compound; symmetry; case; theory; remark; result
ordered ZnS0.5Te0.5; R3m; neutral Zn on the Te site, relative to the pure elements, supercell of 28 atoms; PET-MAD-S 1.6 (machine-learned potential); -; defect formation enthalpy ΔH_f 3.05 eV
InCr2; I4/mmm; -; PBEsol; -; "mean density of states in a window of roughly ±0.2 eV centred on E_F 0.905 states/eV per atom; avg. Fermi velocity v_F 2.871 10⁵ m/s"
Sb2SSeTe; R3m; sheet, 1L; PBE+D3(BJ); doubtful; VBM depth below vacuum 5.44 eV
Ti3WC4; R-3m; Mg substitutional on Ti (site 2 of 2), substituted fraction x = 1/12; r2SCAN; -; mean density of states in a window of roughly ±0.4 eV centred on E_F 0.234 states/eV per atom
ordered In0.4Ga0.6As; C2; -; MACE-MPA-0 (machine-learned potential); -; V/N 26.1 Å^3/atom
MgZnF4; Cmmm; neutral F vacancy (next to 2 Mg and 1 Zn), under -2% of biaxial strain in the (001) plane ({001} on the underlying tetragonal axes), 24-atom cell; HSE06@PBE; doubtful; cell spin magnetic moment 0.992 Bohr magnetons
ordered Mg0.5Zn0.5O(11-20) surface; P3m1; 9.8 Å thick; PBE; -; electron affinity (EA) 3.25 eV
cesium silver indium chloride double perovskite; Fm-3m; -; LDA; -; "Hill shear modulus 15.66 GPa; isotropic Young's modulus in the Voigt–Reuss–Hill (VRH) scheme 41.58 GPa; single-crystal elastic constant C11 70.43 GPa; single-crystal elastic constant C12 25.16 GPa; single-crystal elastic constant C44 12.19 GPa; Poisson's ratio (Voigt–Reuss–Hill average) 0.328"
ordered W0.5Mo0.5Si2(110) surface; P4/mmm; 9.0 Å thick; PBEsol; -; γ_surf 2.48 J/m²
B2 OsTi(110) surface; Pm-3m; 13.0 Å thick; PBE; -; γ_surf 2.87 J/m²
ordered InTe0.5Se0.5; P6_3mc; Sn substitutional on In (next to 1 In and 3 Se), substituted fraction x = 1/16; rev-vdW-DF2; doubtful: the moment doesn't fit the electron count, so bands are partly filled on this k-mesh; calculated gap between the highest occupied and lowest unoccupied levels 0.000 eV
NiPtSi2; Pmc2_1; -; PBEsol; -; mean density of states in a window of roughly ±0.2 eV centred on E_F 0.230 states/eV per atom